According to EAM (force field), Pd7Pb (Fm-3m) has a volume of 16.4 Å³/atom.
At the AM05 level, Cs2NaMnH6 (P-3m1) (-1.5% biaxial strain in the (0001) plane) shows a net moment of 0.20 μB/atom.
According to HSE06+D3(BJ), TaTiVWS8 (P2/m) has a calculated band gap of 0.00 eV.
According to PBEsol+SOC, Rb3RhO4 (I4/mmm) (-3% uniaxial strain along [100]) has a net moment of 0.25 μB/atom.